Computed values

Calculations on LiTiPtTl (space group F-43m) with HSE06 yield an electron effective mass m* of 2.06 m₀.

Calculations on Ti2N2O (space group I4/mmm) with PBEsol (remark: doubtful) yield an electron effective mass m* of 0.24 m₀.

With r2SCAN, we obtain for MnHfO3 (space group R-3) (remark: doubtful) an electron effective mass m* of 0.62 m₀.

Calculations on Cs2GaF5 (space group P4/mmm) with PBEsol yield an electron effective mass m* of 0.55 m₀.

With r2SCAN+D3(BJ), we obtain for TlGaSSe (space group P63mc) an electron effective mass m* of 0.11 m₀.

With optPBE-vdW, we obtain for Ca2ScBiO6 (space group R-3) an electron effective mass m* of 0.84 m₀.

Calculations on In3PO7 (space group R3m) with AM05 yield an electron effective mass m* of 0.29 m₀.

Calculations on Na2AlH5 (space group P4/mmm) with r2SCAN yield an electron effective mass m* of 0.45 m₀.